Computed values

We ran DFT-r2SCAN on Ta substituting for Zn in zinc-blende ZnS (space group F-43m) (1 in 27) (remark: doubtful) and found that its substitutional energy is 3.38 eV.

When the point defect Ag_Mg in Mg₂YPt₉ (space group P4/mmm, tetragonal) (sublattice concentration 1/4) is calculated with OFR2 (remark: doubtful: it includes the strain energy of another functional's geometry), the substitutional energy is 2.54 eV.

We ran DFT-r2SCAN on the point defect Cd_Mo in Mo₃Se₄ (space group R3̄, rhombohedral) (sublattice concentration 1/12) and found that its substitutional energy is 1.73 eV.

When the point defect Ge_B (site 3 of 5) in GaB₅P₆ (space group P1, triclinic) (sublattice concentration 1/10) is calculated with DFT (LDA) (remark: doubtful: it includes the strain energy of another functional's geometry), the substitutional energy is 2.10 eV.

We ran PET-OMAD-S (machine-learned potential) on the point defect Ba_K in KIBr₆ (space group C2/m, monoclinic) (sublattice concentration 1/4) and found that its substitutional energy is -2.77 eV.

We ran AM05 on the point defect K_Sr in BaSrPtZn (space group R3m, rhombohedral) (sublattice concentration 1/7) (remark: doubtful: it includes the strain energy of another functional's geometry) and found that its substitutional energy is 0.89 eV.

When the point defect W_Cu in stannite Cu₂ZnGeS₄ (space group I4̄2m, tetragonal) (sublattice concentration 1/8) is calculated with DFT-PBEsol (remark: doubtful: a missing or small moment may come from starting with too little spin, or none), the substitutional energy is 3.15 eV.

We ran DFT-PBEsol on the point defect Ba_Y in AlB2-type YB₂ (space group P6/mmm, hexagonal) (sublattice concentration 1/8) and found that its substitutional energy is 4.63 eV.

We ran r2SCAN+rVV10 on Ga substituting for Ru in NbRu2Al (space group Fm-3m) (1 in 16) and found that its substitutional energy is 2.12 eV.

When the point defect C_N (site 1 of 2) in ScHf₅N₆ (space group C2/m, monoclinic) (sublattice concentration 1/18) is calculated with DFT-HSE06 (remark: doubtful), the substitutional energy is 1.04 eV.

When the point defect Cl_Se (site 1 of 3) in Ga₈Se₃S₅ (space group P1, triclinic) (sublattice concentration 1/6) is calculated with r2SCAN+rVV10, the substitutional energy is 0.72 eV.

When the point defect Pb_In in InGa₃As₄ (space group P3m1, trigonal) (sublattice concentration 1/4) is calculated with r2SCAN+rVV10 (remark: doubtful: it includes the strain energy of another functional's geometry), the substitutional energy is 1.56 eV.